Computed values

crystal	symmetry	system	functional	remark	result
H-covered Ge(111)	-	reaction Si3H8(g) + H* → SiH3* + Si2H6(g) (exchange with a surface group; the two bonds swap partners) at a surface Ge atom, 1.25 nm² simulation cell	r²SCAN+rVV10	-	TS distance between the Si and Ge atoms that become bonded 2.90 Å; TS distance between the Si and H atoms that become bonded 1.81 Å; R(Si-Si) in the transition-state geometry, bond broken 2.67 Å; transition-state interatomic distance of the Ge–H bond broken in the reaction 2.24 Å; lower bound on the TS imaginary frequency 903 cm^-1
amorphous InGaZnO4 of low density (5.53 g/cm³)	-	O atom (bonded to 1 Ga and 2 Zn at 1.83 to 1.91 Å), defect-free, quenched sample 3	LAK on r²SCAN geometries	such values missed their lab check; a learned potential made the glass	C_Q(¹⁷O) 4.26 MHz
CCCCC* dissociation into CCC* and C2* on the Al/Ni-terminated NiAl(110) surface	-	-	rev-vdW-DF2	this method missed its lab check	reaction barrier measured from the adsorbed reactant 1.31 eV
wurtzite AlN with 33.3% La on the cation sublattice	-	(0001) film, 0% epitaxial strain, one Al32La16N48 SQS supercell, single-domain state	r²SCAN+rVV10	not checked against measurements	piezoelectric coefficient e33 1.15 C m⁻²; piezoelectric coefficient e31 -0.80 C m⁻²; piezoelectric coefficient e15 -0.81 C m⁻²; effective piezoelectric stress coefficient e31,f of a clamped film -1.29 C m⁻²
amorphous InGaZnO_x (In/Ga/Zn molar ratio 2/2/1)	-	Ga atom (bonded to 5 O at 1.85 to 2.10 Å), no defects, quench #1	LAK on r²SCAN geometries	such values missed their lab check; a learned potential made the glass	⁷¹Ga C_Q 12.3 MHz
the gas-phase dissociative electron attachment e⁻ + NiF(OH) → Ni(OH)⁻ + F	-	-	r²SCAN-D4//ωB97X-D3(BJ)	not checked against measurements; a ground state's spin is unsure	0 K thermochemical threshold energy 4.14 eV
Ga2O3 in the amorphous phase	-	O atom (bonded to 3 Ga; 2.90 Å from the defect) at an O vacancy holding one H (charge +1; as H on metal; the missing O was bonded to 3 Ga; nearest metals Ga at 1.7 Å, Ga at 1.9 Å, Ga at 2.1 Å, Ga at 3.3 Å and Ga at 3.4 Å)	HSE06 on r²SCAN geometries	such values missed their lab check; a learned potential made the glass	C_Q(¹⁷O) 6.06 MHz
cubic Sc2O3	Ia-3	N on O's site, in its lowest form at each charge	DD-r²SCAN	not checked against measurements	transition level ε(1-/0) measured from the VBM 2.85 eV; rate of change with pressure of E_T − E_V for the (0/-1) level 5 meV/GPa; shift per unit pressure of the (0/-1) trap depth measured from the conduction band edge, E_C − E_T 3 meV/GPa